Calculated properties

| formula | symmetry | case | method | remark | result |
|---|---|---|---|---|---|
| β-W (110) on top of cubic indium phosphide (110) | - | - | r²SCAN+rVV10 with HSE06 band edges | this method failed a lab check: a barrier's change between two metals on one substrate | Schottky barrier to the conduction band 0.644 eV; Schottky barrier to the valence band 0.738 eV |
| Ta₃Al₂C | #213 | - | r2SCAN | - | density 11.50 g/cm3; ΔE vs. competing phases -3 meV/atom; energy of cohesion 6.97 eV/atom; electronic density of states at the Fermi level N(EF) 0.28 per eV per atom |
| Fm-3m Ar(111) on Fd-3m Ge(111), fit 3 | - | - | r²SCAN+rVV10 | - | work of separation 0.148 J/m^2; shortest nearest-neighbour distance across the interface 3.62 Å; interface dipole -0.235 eV |
| Pmn21 Cu2HgSiS4(010) on I-42d CuGaS2(101) | - | - | r²SCAN+rVV10 | - | work of separation 0.307 J/m^2; shortest nearest-neighbour distance across the interface 2.23 Å; interface dipole -0.203 eV |
| cubic LaZn (110) on a cubic LiZn (111) substrate | - | - | r²SCAN+rVV10 | - | work of separation 1.41 J/m^2; shortest nearest-neighbour distance across the interface 2.45 Å; contact potential across the interface 0.189 eV |
| cubic HfPdSn (110) on a rhombohedral AgScO₂ (011̄2) substrate, coincidence cell 2 | - | - | r²SCAN+rVV10 | - | work of separation 1.74 J/m^2; shortest nearest-neighbour distance across the interface 1.92 Å; interface dipole 0.410 eV |
| cubic barium selenide (100) on a trigonal praseodymium(III) oxide (0001) substrate | - | - | r²SCAN+rVV10 | - | work of separation 0.706 J/m^2; shortest nearest-neighbour distance across the interface 2.63 Å; interface dipole -0.597 eV |
| orthorhombic barium bromide (100) deposited on monoclinic HZO (001) [ferroelectric hafnia (100)] | - | - | r²SCAN+rVV10 with HSE06 band edges | - | valence-band edge of BaBr₂ above that of HfZrO₄ 0.744 eV; conduction-band edge of BaBr₂ above that of HfZrO₄ 0.216 eV |
| I4/mmm TiAl3(101) on F-43m NbFeSb(110), fit 2 | - | - | r²SCAN+rVV10 with HSE06 band edges | this method failed a lab check: a barrier's change between two metals on one substrate | Schottky barrier to the conduction band 0.553 eV; Schottky barrier to the valence band 0.703 eV |
| P-4m2 AlGaAs2(100) [zincblende (110)] on R3m InSe(0001) | - | - | r²SCAN+rVV10 with HSE06 band edges | - | valence-band edge of AlGaAs₂ above that of InSe 0.217 eV; conduction-band edge of AlGaAs₂ above that of InSe 0.843 eV |
| tetragonal Ta₃B₂ (110) on a cubic titanium carbide (100) substrate | - | - | r²SCAN+rVV10 | - | work of separation 3.98 J/m^2; shortest nearest-neighbour distance across the interface 2.15 Å; contact potential across the interface 0.336 eV |
| Pmn21 Cu2MgSiS4(110) on P42/mnm SnO2(100) | - | - | r²SCAN+rVV10 | - | work of separation 0.567 J/m^2; shortest nearest-neighbour distance across the interface 1.93 Å; interface dipole -0.816 eV |
| rock-salt lithium iodide (100) on an indium monoselenide (0001) (P6̄m2) substrate | - | - | r²SCAN+rVV10 | - | work of separation 0.189 J/m^2; shortest nearest-neighbour distance across the interface 3.75 Å; interface dipole -0.124 eV |
| vanadium (110) on Zr-terminated calcium zirconate (010) | - | - | r²SCAN+rVV10 | this method failed a lab check: a work of adhesion's change between two substrates | work of separation 2.28 J/m^2; work of adhesion (limited to the metal's work of cohesion) 2.28 J/m^2; wetting angle 103 ° |
| CaBe2As2 | P-3m1 | start: r²SCAN | GW (G0W0 from r²SCAN) | - | calculated electronic band gap 1.7 eV |
| rock-salt neodymium antimonide (100) on a cubic lanthanum monosulfide (100) substrate | - | - | r²SCAN+rVV10 | - | work of separation 0.903 J/m^2; shortest nearest-neighbour distance across the interface 3.21 Å; contact potential across the interface 2.00 eV |
| tetragonal yttrium phosphate (110) deposited on zircon-type yttrium orthovanadate (110), coincidence cell 2 | - | - | r²SCAN+rVV10 with HSE06 band edges | - | valence-band edge of YPO₄ above that of YVO₄ 0.0291 eV; conduction-band edge of YPO₄ above that of YVO₄ 3.45 eV |
| Sc₄ZrO | #12 | - | r2SCAN | - | density 4.01 g/cm3; ΔE vs. competing phases 73 meV/atom; energy of cohesion 5.11 eV/atom; electronic density of states at the Fermi level N(EF) 1.06 per eV per atom |
| C2/m Ga2O3(100) on I-42d CuAlSe2(101) | - | - | r²SCAN+rVV10 with HSE06 band edges | - | valence-band edge of Ga₂O₃ above that of CuAlSe₂ -3.42 eV; conduction-band edge of Ga₂O₃ above that of CuAlSe₂ -1.56 eV |
| rhombohedral Ga₇Te₁₀ (011̄2) deposited on cubic lead sulfide (110) | - | - | r²SCAN+rVV10 with HSE06 band edges | - | valence-band edge of Ga₇Te₁₀ above that of PbS 0.0859 eV; conduction-band edge of Ga₇Te₁₀ above that of PbS 1.13 eV |
| Cmc21 Ca3Ti2O7(110) on Fdd2 PdF4(100) | - | - | r²SCAN+rVV10 with HSE06 band edges | - | valence-band edge of Ca₃Ti₂O₇ above that of PdF₄ 1.30 eV; conduction-band edge of Ca₃Ti₂O₇ above that of PdF₄ 2.38 eV |
| amorphous SiO₂/HfO₂ interface modified by an oxide layer of 75 at.% Bi and 25 at.% Ge on a cation basis | - | - | r2SCAN | a learned potential made the glass | ΔVth -0.637 V; thickness increase 3.05 Å; (E − E_crystalline oxide) per cation -0.266 eV |
| rhombohedral LaCuO₃ (011̄2) on top of hexagonal zinc oxide (112̄0) | - | - | r²SCAN+rVV10 with HSE06 band edges | this method failed a lab check: a barrier's change between two metals on one substrate | Schottky barrier to the conduction band 0.922 eV; Schottky barrier to the valence band 1.60 eV |
| fluorite calcium fluoride (110) deposited on perovskite gadolinium orthogallate (100), coincidence cell 2 | - | - | r²SCAN+rVV10 with HSE06 band edges | 4f levels left out | valence-band edge of CaF₂ above that of GdGaO₃ -1.63 eV; conduction-band edge of CaF₂ above that of GdGaO₃ 2.04 eV |